Simulation summary

Formula & Space group & Case & Functional & Remark & Result \\
\hline
gas-phase ligand exchange NbCp(CO)4 + AlCl3 → NbCl(CO)4 + AlCpCl2 & - & - & transition-state theory with Eckart tunneling on PBE0-D3(BJ)//ωB97X-D3(BJ) & not checked against measurements; in ωB97M-V at 300 °C it's limited by the products' separation, so only an upper bound; one step's saddle wasn't found in DFT & common logarithm of the high-pressure limiting rate coefficient in cm³ molecule⁻¹ s⁻¹ at 100 °C -29.2; common logarithm of the high-pressure limiting rate coefficient in cm³ molecule⁻¹ s⁻¹ at 200 °C -24.8; common logarithm of the high-pressure limiting rate coefficient in cm³ molecule⁻¹ s⁻¹ at 300 °C -22.0; common logarithm of the high-pressure limiting rate coefficient in cm³ molecule⁻¹ s⁻¹ at 400 °C -20.1 \\
non-crystalline In-Zn oxide of metal composition In:Zn = 1:1 & - & O atom (bonded to 2 In and 2 Zn; 3.63 Å from the defect) at an O vacancy (charge 0; the missing O was bonded to 3 In and 1 Zn; nearest metals Zn at 1.6 Å, In at 2.0 Å, In at 2.0 Å, In at 2.9 Å and In at 3.1 Å) & LAK on r2SCAN geometries & such values missed their lab check; a learned potential made the glass & NQCC C_Q for ¹⁷O 1.82 MHz \\
quartz (silicon(IV) oxide) & P3221, #154 & B-S pair (BSi–SO), charge +2, spin 1/2, about C1 symmetry, nucleus: O with 2 Si at 1.59 to 1.63 Å, 3.81 Å from the atom with the most spin & HSE06 & - & isotropic ¹⁷O HFCC -3.39 MHz; ¹⁷O dipolar hyperfine coupling T (A∥ = a_iso + 2T) -0.75 MHz; oxygen-17 quadrupole coupling constant (QCC) -5.60 MHz; η 0.22; net spin within the atom's Voronoi cell 0.004 electrons; p-projected spin magnetization within the atom's PAW sphere 0.003 electrons \\
non-crystalline In-Zn oxide of metal composition In:Zn = 2:1 & - & In atom (bonded to 6 O; 3.93 Å from the defect) at interstitial H (charge -1; as H on metal; nearest metals In at 1.8 Å, In at 2.1 Å, In at 2.4 Å, Zn at 3.0 Å and Zn at 3.1 Å) & LAK on r2SCAN geometries & such values missed their lab check, which had only other elements; a learned potential made the glass; usually not the lowest form at this charge & QCC C_Q for In-115 104 MHz \\
clean (-111)-oriented monoclinic HfO2 surface & - & Cl atom (bonded to 2 Hf of the surface) of the adsorbed product of the step SiCl4 → SiCl3* + Cl*, areal coverage of 0.76 per square nanometer & HSE06 ΔSCF on r2SCAN+rVV10 geometries & its lab check passed, but had no case like this; the product may have lower forms & Cl 2p3/2 core ionization energy (relative to the vacuum level of the surface with no adsorbate, calibrated using one experimental peak) 203.40 eV \\
gas-phase dissociation B(iPr)3⁺ → B(iPr)2 + iPr⁺ & - & - & ωB97M-V//ωB97X-D3(BJ) & not checked against measurements & energy change on dissociation at 0 K 2.80 eV \\
Ir & Fm-3m & free-standing 3.11 nm thick (111) film, 14 atomic layers, with 7.8 N atoms/nm² adsorbed in an ordered layer on the top face, 300 K, current along [10-1] & PBEsol + non-self-consistent spin-orbit coupling on rescaled r2SCAN geometries & not checked against measurements & G_ball/W (ΔEF = -0.2 eV) 53.8 G₀/nm; G_ball/W (ΔEF = -0.1 eV) 54.4 G₀/nm; G_ball/W (ΔEF = +0.1 eV) 53.2 G₀/nm; G_ball/W (ΔEF = +0.2 eV) 52.3 G₀/nm \\
reaction 7 Al(C2H5)3(g) + ZrF4(g) → ZrAl3(s) + 4 Al(C2H5)2F(g) + 13 C2H4(g) + 13/2 H2(g) & - & - & RPBE//rev-vdW-DF2 & this method missed its lab check, putting depositions too far uphill & ΔE_elec of reaction 9.11 eV; Gibbs free energy of reaction at 200 °C and 1 bar partial pressure of each gas -2.24 eV; Gibbs free energy of reaction at 300 °C and 1 bar partial pressure of each gas -4.24 eV; Gibbs free energy of reaction at 400 °C and 1 bar partial pressure of each gas -6.21 eV \\
the reaction PH* → H* + P* on Mo/Si-terminated tetragonal MoSi2(110) & - & - & harmonic transition-state theory on rev-vdW-DF2 & this method missed its lab check on barriers; the saddle is mainly another motion than the bond's breaking & log10 of the forward rate coefficient in s⁻¹ at 200 °C 11.0; log10 of the forward rate coefficient in s⁻¹ at 300 °C 11.4; log10 of the forward rate coefficient in s⁻¹ at 400 °C 11.6; base-10 logarithm of the per-site reverse rate constant in s⁻¹ at 300 °C and unit coverages 4.5 \\
corundum (aluminium oxide) & - & Y-vacancy pair (YAl–VAl), most stable geometry for each charge state & r2SCAN & not checked against measurements & relaxation volume at charge -3, Fermi level at the top of the valence band 19.9 Å³; defect relaxation volume in charge state -3 at EF = E_CBM -4.0 Å³; ∂E^f/∂ε_biax, (001) plane, tensile ε > 0, q = -3, EF = VBM -656 meV/%; minimum ∂E_form/∂ε over orientations, uniaxial tension along [100] with lateral relaxation, charge state -3, Fermi level at Ev -271 meV/%; strain coefficient of the formation energy (tension positive) for uniaxial loading along [100] with free lateral relaxation, most positive over orientations, charge -3, Fermi level at EV -169 meV/% \\
elemental silicon & - & Ta in an interstitial position (Ta(i)), defect charge +2, spin moment 3 μB, concentration 1·10²⁰ cm⁻³, neglecting scattering by free electrons and holes & r2SCAN + T-matrix and Boltzmann transport & this method missed its lab check on dopants that give free carriers; leaves out scattering by the defect's spin or reorientation & lattice thermal conductivity κL at 200 K 63.0 W/m-K; lattice thermal conductivity κL at 400 K 40.0 W/m-K; lattice thermal conductivity κL at 600 K 30.6 W/m-K \\
CH3Br adsorbate on the Si termination of HfSi(210) (axis convention b < c < a) & - & - & r2SCAN+rVV10//rev-vdW-DF2 & the same calculation in rev-vdW-DF2 missed its lab check on binding energies & harmonic Gibbs free energy of adsorption at 10 Pa and 200 °C 0.19 eV; harmonic Gibbs free energy of adsorption at 10 Pa and 300 °C 0.41 eV; harmonic Gibbs free energy of adsorption at 10 Pa and 400 °C 0.63 eV \\
CuAu-I ordered InGaAs2 & - & H-H pair (H(i)–H(i)), In and Ga in alternate (001) planes (the real alloy is mostly random), charge 0, Cs symmetry, local vibrational mode: the highest of 4, mainly a stretch of H-H & HSE06 at r2SCAN's lattice & - & harmonic mode frequency ω (64-site supercell, Brillouin zone sampled at one point) 4158 cm^-1 \\
Int-1 of the acidic (H3O⁺) hydrolysis of Ge–O in the GeO2 model cluster Ge(OGeH3)2(OH)–OGeH3 (aqueous) & - & 3 further explicit waters, etchant at 1 mol/L, associative path; at this point: adduct & B3LYP-D4/C-PCM & - & Ge–O distance to the leaving group 1.957 Å \\
reaction Ru(acac)3(g) + 15/2 O2(g) → Ru(s) + 6 CO2(g) + 9 CO(g) + 21/2 H2(g) & - & acac: acetylacetonate & RPBE//rev-vdW-DF2 & this method missed its lab check, putting depositions too far uphill & ΔE_elec of reaction -18.80 eV; Gibbs free energy of reaction at 200 °C and 1 bar partial pressure of each gas -32.35 eV; Gibbs free energy of reaction at 300 °C and 1 bar partial pressure of each gas -34.66 eV; Gibbs free energy of reaction at 400 °C and 1 bar partial pressure of each gas -36.99 eV \\
bixbyite yttrium(III) oxide & - & F-N pair (FO–NO), charge 0, atom: N with 4 Y at 2.20 to 2.27 Å, part of the defect & r2SCAN ΔSCF & such values missed their lab check & N 1s core-level shift with respect to N_O in the -1 charge state 0.40 eV; N 1s initial-state CLS vs. N_O (q = -1) 0.39 eV; core-hole screening contribution to the N 1s binding-energy shift with respect to substitutional N_O with charge -1 0.01 eV \\
zirconium boride & P6/mmm, #191 & Ta in an interstitial position (Ta(i)) & PBEsol on r2SCAN geometries & not checked against measurements; may not be converged with the cell's size & Ta defect formation energy (reference: elemental bulk Ta) 13.31 eV \\
3C-SiC(001)-2×1 with H on all other surface sites & - & reaction NH2* → NH* + H* (decomposition of an adsorbed fragment; the group's H moves to a surface Si atom that is bonded to its site) at the two atoms of one dimer (Si-NH2 and bare Si), 1.52 nm² simulation cell & r2SCAN+rVV10 & this method missed its lab check on barriers; other bonds change too; the reference surface relaxed to a lower form & ΔE‡_rev 0.61 eV \\
tetragonal germanium oxide & - & Sc replacing Ge (ScGe) & HSE06 & - & closest scandium–oxygen distance, charge state 0 1.96 Å; displacement of Sc from the lattice site in charge state 0 0.13 Å; closest scandium–oxygen distance, charge state -1 2.02 Å; displacement of Sc from the lattice site in charge state -1 0.00 Å \\
reaction Ru(acac)3* → Ru(CH3C(O)CC(CH3)O)(acac)2* + H* on Al-terminated RuAl(100) precovered with 1.9 CH3CH(CH2)CH3 per nm² & - & 1.61 nm² cell, acac: acetylacetonate & rev-vdW-DF2 & this method missed its lab check on clean surfaces' barriers; any barrier to entering the layer is left out & apparent activation barrier, referenced to the gas-phase reactant -1.40 eV \\
amorphous In-Ga-Zn-O (In:Ga:Zn = 1:1:4) & - & Ga atom (with a share of the trapped electrons; neighbours O at 1.86, 1.88 and 1.96 Å; nearest metal Zn at 2.46 Å; 1.83 Å from the defect) at an O vacancy holding one H (charge -1; as H on metal; the missing O was bonded to 1 Ga and 2 Zn; nearest metals Zn at 1.4 Å, Ga at 1.8 Å, Zn at 2.0 Å, Zn at 3.4 Å and In at 3.6 Å) & r2SCAN & not checked against measurements; a learned potential made the glass; it may ionize in a larger cell; metals trap two of the electrons, and in HSE06 such forms are almost never as stable as charge +1; without the cell's charged background, about 0.2 eV higher per unit of positive charge; with the core hole its sign may differ & Ga 1s binding energy shift without final-state effects, relative to the Ga average in the defect-free film -0.68 eV; initial-state Ga 1s core-level binding energy shift relative to the same atom in the defect-free structure -0.15 eV \\
activated complex for boron diffusion into the (210) face of TiSi terminated by silicon and titanium & - & axes b < c < a, 1.0 B atoms/nm², between its most stable site on the surface and that up to 2.15 Å deep & rev-vdW-DF2 & the saddle leads to a state with a displaced host atom & B vibrational frequency (lower of two transverse modes, frozen lattice) 328 cm^-1; higher of the two B vibrational frequencies perpendicular to the path (host atoms fixed) 681 cm^-1 \\
amorphous In-Ga-Zn-O (In:Ga:Zn = 3:1:1) & - & O atom (neighbours Zn at 1.95 Å (which has 4 O), In at 2.11 Å (5 O), In at 2.15 Å (6 O), In at 2.20 Å (6 O); 2.27 Å from the defect) at an O vacancy with one H 3.9 Å away (charge +1; as H on metal; the missing O was bonded to 1 In and 3 Zn; the metals nearest to the vacant site are Zn at 2.0 Å, Zn at 2.1 Å, Zn at 2.4 Å, In at 2.5 Å and In at 3.0 Å) & HSE06 on r2SCAN geometries & such values missed their lab check; a learned potential made the glass; the sign means little, as η is near 1 & NQCC C_Q for ¹⁷O 1.95 MHz; quadrupole asymmetry parameter η 0.87 \\
amorphous In-Ga-Zn oxide (In:Ga:Zn = 2:3:1) & - & O atom (bonded to 2 In and 1 Zn; 2.76 Å from the defect) at interstitial H (charge +1; as a hydroxyl; nearest metals Zn at 2.5 Å, Ga at 2.6 Å, In at 2.6 Å, In at 2.7 Å and In at 2.7 Å) & r2SCAN & not checked against measurements; a learned potential made the glass; without the cell's charged background, about 0.2 eV higher per unit of positive charge; with the core hole its sign may differ & O 1s binding energy shift without final-state effects, relative to the O average in the defect-free film -0.36 eV; initial-state O 1s core-level binding energy shift relative to the same atom in the defect-free structure 0.06 eV \\
amorphous In-Ga-Zn oxide (In:Ga:Zn = 1:4:1) & - & O atom (bonded to 2 Ga and 1 Zn at 1.86 to 1.91 Å), defect-free, quenched sample 7 & LAK on r2SCAN geometries & such values missed their lab check; a learned potential made the glass & NQCC C_Q for ¹⁷O 5.37 MHz \\
Si52N56H16 supercell representing Si-rich amorphous SiN:H with 13 at% H & - & reaction Si-N + HCl → Si-Cl + H-N of one molecule with one Si-N bond, at one reaction site screened for a low transition-state energy, with a 1.76 Å bond, first shell of attacked Si: 3 N and 1 Si, of leaving N: 3 Si at 106° and 117° from that bond & r2SCAN+rVV10 & this method missed its lab check on reaction energies; the glass is a bond-switching model; the attacked bond doesn't fully break & reaction Gibbs energy at 25 °C and 1 bar partial pressure of each gas 0.22 eV; reaction Gibbs energy at 400 °C and 1 bar partial pressure of each gas 0.82 eV; reaction Gibbs energy at 900 °C and 1 bar partial pressure of each gas 1.58 eV \\
wurtzite AlN & P63mc & Ge on Al's site next to interstitial N, charge -2, Cs symmetry, local vibrational mode: the 2nd highest of 2 & HSE06 at r2SCAN's lattice & may lie within the host's longitudinal optical band & harmonic frequency ω 954 cm^-1 \\
interstitial Ni atom in hydrogenated amorphous carbon (a-C:H) containing 36 at.% H & - & charge state -1, averaged over the lowest-energy site in each cell & r2SCAN & the glass is a bond-switching model & Bader charge of Ni 0.37 e; N↑ − N↓ 1 Bohr magnetons \\
P diffusion in Cu (bulk) & - & - & r2SCAN & this method missed its lab check & energy of substitutional P above the most favourable P configuration there 0.00 eV; energy difference between the substitutional P–vacancy pair on Cu sites and the most stable state of P there 0.89 eV; relative stability of the P interstitial/interstitialcy (energy above the lowest-energy P state there) 2.29 eV \\
gas-phase ion-pair formation e⁻ + AlMe2(iPr-amd) → AlMe2⁺ + iPr-amd⁻ + e⁻ & - & iPr-amd: N,N'-diisopropylacetamidinato & PBE0-D3(BJ)//ωB97X-D3(BJ) & not checked against measurements & thermodynamic threshold (T = 0 K) 9.49 eV \\
pre-reaction complex of the gas-phase oxidative addition IrCl3 + CH3CH2I → Ir(C2H5)Cl3I & - & triplet multiplicity & PBE0-D3(BJ)//ωB97X-D3(BJ) & not checked against measurements; strong spin-orbit coupling is left out & enthalpy at 298 K with respect to the infinitely separated reactants -112.7 kJ mol⁻¹ \\
CH2CH2OH adsorbed on the Rh(111) surface with 1.9 preadsorbed acetylacetonate ligands per nm² & - & 1.57 nm² cell, acac: acetylacetonate & optB88-vdW//rev-vdW-DF2 & the same calculation in rev-vdW-DF2 missed its lab check on clean surfaces & reaction energy to form it from the gases CH4, H2O and H2 1.07 eV \\